crystal, symmetry, case, functional, remark, result
Sr3W2O9, C2/c, "Cl_O, 8f site at (0.16, 0.01, 0.41)", HSE06, further charges may be stable, transition level ε(0/+) measured from the VBM 3.62 eV; transition level ε(0/+) measured down from the CBM 0.67 eV
BiGaIr2S6, P21/m, Ga vacancy, HSE06, -, transition level ε(-/0) measured from the VBM 0.22 eV; transition level ε(-/0) measured down from the CBM 1.42 eV; transition level ε(2-/-) measured from the VBM 0.80 eV; transition level ε(2-/-) measured down from the CBM 0.85 eV; transition level ε(3-/2-) measured from the VBM 1.10 eV; transition level ε(3-/2-) measured down from the CBM 0.54 eV
beta-NbON, -, Co_Nb, r2SCAN with HSE06 band edges, further charges may be stable, transition level ε(3-/2-) measured from the VBM 1.96 eV; transition level ε(3-/2-) measured down from the CBM 0.81 eV
Bi2O3, P21/c, "Mg_Bi, 4e site (0.07, 0.13, 0.16)", r2SCAN with HSE06 band edges, further charges may be stable, transition level ε(-/+) measured from the VBM 0.79 eV; transition level ε(-/+) measured down from the CBM 2.55 eV
ZnGa2O4, Imma, Ga_Zn, HSE06, -, transition level ε(0/+) measured from the VBM 3.34 eV; transition level ε(0/+) measured down from the CBM 0.03 eV
InGaZnO4, P2/m, "W_In-V_Zn pair, alloy with ordered site occupancy", r2SCAN, -, transition level ε(+/2+) measured from the VBM -0.23 eV; transition level ε(0/+) measured from the VBM 1.97 eV
α-quartz SiO2, -, Al_Si-S_O pair, PBE0, -, transition level ε(+/2+) measured from the VBM 2.00 eV; transition level ε(0/+) measured from the VBM 2.20 eV; transition level ε(-/0) measured from the VBM 3.41 eV
Ag2HgSiS4, Pmn21, Li_Hg, r2SCAN with HSE06 band edges, -, transition level ε(-/0) measured from the VBM 0.07 eV; transition level ε(-/0) measured down from the CBM 1.58 eV